crystal & case & method & remark & isotropic hyperfine parameter a(⁶⁹Ga) [MHz] & ⁶⁹Ga anisotropic hyperfine parameter b (A∥ = a + 2b) [MHz] \\
\hline
GaN & interstitial molybdenum (Mo_{i}), charge +1, spin 1/2, about C3v symmetry, nucleus: Ga with 4 N at 1.93 to 1.95 Å, 3.78 Å from the atom with the most spin, mean of 3 alike & HSE & the isotropic part lacks core polarization & 26.4 & 1.78 \\
GaAs & vacancy–beryllium complex (V_{As}–Be_{Ga}), charge +1, spin 1/2, about Cs symmetry, nucleus: Ga with 4 As at 2.45 to 2.47 Å, 4.04 Å from the atom with the most spin & r2SCAN on HSE06 geometries & this charge is never the stable one; the isotropic part lacks core polarization; in a test radical the isotropic part was over 25% off the all-electron value & 63.3 & 5.13 \\
beta-Ga2O3 & zinc–silicon complex (Zn_{Ga}–Si_{Ga}), charge +1, spin 1/2, on the Ga site with 4 O at a mean 1.84 Å and the Ga site with 4 O at a mean 1.84 Å, about C1 symmetry, nucleus: Ga with 4 O at 1.82 to 1.87 Å, 3.25 Å from the atom with the most spin & HSE & the isotropic part lacks core polarization & -25.4 & 0.54 \\